Computed values

1. Mo2S3Se5W2 (space group Cm), (100)-plane biaxial strain: +1%: optB88-vdW electron effective mass 0.58 m₀
2. ThCu2Ge2 (space group P4/nmm): r2SCAN meta-GGA atomic volume 17.6 Å3/atom
3. Al4AuCu (space group Cccm), uniaxial strain ∥ [100]: -2.4%: MACE-MPA-0 (machine-learned potential) energy relative to the unstrained structure 4.399 meV/atom, σ_uniaxial (tensile > 0) -3.789 GPa
4. Ge3Si (space group P-4m2): WC theoretical energy band gap 0.18 eV
5. N2TiZr (space group P2/m), uniaxial strain ∥ [001]: -1.2%: DFT (PBEsol) atomic volume 10.5 Å3/atom
6. rhombohedral double perovskite Ba2IrLaO6, (0001)-plane biaxial strain: +1.2%: DFT (PBE) magnetic moment per atom 0.20 Bohr magnetons per atom
7. Pb2RuSnO6 (space group P4/mmm): DFT (PBEsol) mean density of states in a window of roughly ±0.2 eV centred on EF 0.371 states/eV per atom, spin polarization near the Fermi level 5.32 %, highest spin moment of any atom 0.892 Bohr magnetons
8. Na3Cl2Br (space group I4/mmm), +3% biaxial strain in the (110) plane: HSE06@PBE theoretical minimum direct energy gap 5.689 eV
9. BaNiS2 (space group P4/nmm): MS2 (remark: doubtful) mean density of states in a window of roughly ±0.2 eV centred on EF 0.316 states/eV per atom
10. Ag3Ir (space group Pmm2), same cell size and shape as CoAg3: DFT (PBEsol) mean nearest-neighbour distance 2.730 angstrom, mean bond length between the Ir site and its 12 nearest neighbours 2.781 angstrom
11. O5TaV (space group Pm): SCAN (remark: doubtful: it includes the strain energy of another functional's geometry) formation energy per atom -2.73 eV/atom
12. H2LiNa (space group P4/mmm), +2% biaxial strain in (001), no Poisson relaxation: DFT (PBEsol) theoretical minimum direct energy gap 3.700 eV
13. Ru2SnTa (space group Fm-3m), same cell size and shape as Ru2FeSn: r2SCAN meta-GGA theoretical energy band gap 0.00 eV
14. AlGaO6Sc2 (space group R3), (0001)-plane biaxial strain: -1.5%: DFT (PBEsol) atomic volume 10.1 Å3/atom
15. SnSi2 (space group Fm-3m): DFT (PBE) mean density of states in a window of roughly ±0.2 eV centred on EF 0.589 states/eV per atom, average Fermi velocity 11.07 10⁵ m/s
16. GST124 (space group R-3m), (10-10)-plane biaxial strain: +1.5%: r2SCAN meta-GGA theoretical energy band gap 0.00 eV